According to r2SCAN on HSE06 geometries, the Ni–Zn complex (Ni(i)–Zn(Si)) in Si (charge 0, spin 1, about C3v symmetry, nucleus: Si with 4 Si at 2.35 to 2.37 Å, 4.3 Å from the atom with the most spin, mean of 6 alike) (remark: the ground state is unsure; the isotropic part lacks core polarization) has an isotropic hyperfine constant a(²⁹Si) of -4.97 MHz and an anisotropic ²⁹Si hyperfine constant b (A∥ = a + 2b) of -1.28 MHz.